Q: What does transition-state theory on rev-vdW-DF2//r2SCAN+rVV10 (no better than guessing on published processes) give for the initial uptake of Si2H6 with no inhibitor on bare Si(100), with buckled dimers (p(2×2)) versus amorphous Si2N2O with 1.7 NH2, 3.4 OH and 3.4 NH per nm² (precursor at 10 Pa) (remark: this method missed its lab check on sticking probabilities; first steps on ideal surfaces, not a film's selectivity; one patch of a glass that a learned potential made; the limits are for a further step that takes 1 s or no time; the slab has a lower form; this approach missed its lab check on selectivity)?
A: The lower limit of log10 of the uptake rate on bare Si over that on Si2N2O (500 °C) is 5.9, the lower limit of log10 of the uptake rate on bare Si over that on Si2N2O (600 °C) is 5.3, the upper limit of log10 of the uptake rate on bare Si over that on Si2N2O (500 °C) is 7.9 and the upper limit of log10 of the uptake rate on bare Si over that on Si2N2O (600 °C) is 6.9.